Simulation summary

Task: estimate the DFT (r2SCAN) result for NaSF5 [Pnma].
Answer: first-neighbor distance r(S–F) 1.60 Å and first-neighbor distance r(Na–F) 2.27 Å

Q: What does DFT (r2SCAN) give for Nb3AgS6 [P63/mcm]?
A: The bare conduction-electron plasma energy E_p is 2.50 eV, the minimum unscreened plasma energy over polarizations is 0.88 eV, the first (lowest) plasmon energy is 0.94 eV, the width of the transparent window on the high-energy side of the plasmon is 0.80 eV, the solar-weighted absorptance of an optically thick sample is 68 % and the light transmittance τ_v of a 10 nm layer is 52 %.

Task: estimate the DFT (r2SCAN) result for Rh2PtTe2 [Ibam].
Answer: plasma frequency ω_p 2.86 eV, root-mean-square Fermi velocity 4.40 ×10⁵ m/s, ρλ 28.7 ×10⁻¹⁶ Ω m², minimum plasma frequency 2.63 eV, plasma frequency along the direction where it is highest 3.01 eV and ρ_0λ along the best axis 24.8 ×10⁻¹⁶ Ω m²

Q: What does DFT (r2SCAN) give for RuTiZr [Imma]?
A: The magnitude of the Ti quadrupole coupling constant is 20.0 MHz, the highest-frequency Ti NQR line is 4.23 MHz, the principal component of the electric field gradient at the ruthenium site is -10.0 ×10²¹ V/m², the Ru-site field-gradient asymmetry parameter is 0.20, the magnitude of the Ru quadrupole coupling constant is 112 MHz and the highest-frequency Ru NQR line is 33.2 MHz.

Task: estimate the hybrid DFT (HSE06) result for C10H18O4Pb [P-1].
Answer: calculated direct gap E_g^dir 5.74 eV, calculated E_gap with SO coupling 5.26 eV and calculated lowest direct energy gap with spin–orbit effects 5.31 eV

Q: What does DFT (r2SCAN) give for CuNi2Fe2 [C2/m]?
A: The Fe magnetic moment is 2.98 μ_B, the Ni magnetic moment is 0.74 μ_B and the Cu magnetic moment is 0.07 μ_B.

Task: estimate the DFT (r2SCAN) result for AlCsGeO4 [Imm2].
Answer: magnitude of the Ge quadrupole coupling constant 25.5 MHz and highest-frequency Ge NQR line 4.25 MHz

Q: What does hybrid DFT (HSE06) give for Al2MgB28 [P1]?
A: The calculated band gap E_g is 1.4 eV.